crystal & system & theory & remark & most stable charge state over the full E$_F$ range of the a-InGaZn$_4$O$_7$ bandgap [e] \\
\hline
V_O defect in the interface region of a-HfO$_2$ on a-InGaZn$_4$O$_7$ & 3-coordinated site (all Hf) in amorphous HfO$_2$, 5.4 Å away from interface 1 & TASK & one site in one model; shallow levels aren't counted; the defect moves or rebonds away from this site; a lower structure may be missing & 2 \\
an O vacancy near the interface of amorphous Al2O3 on amorphous InGaZn4O7 & 3.9 Å into the amorphous Al2O3 from interface 2, at a site bonded to 4 Al & HSE06 hybrid DFT & one site in one model; shallow levels aren't counted; a nearby site is lower; a lower state of another sort isn't counted; a lower structure may be missing & 2 \\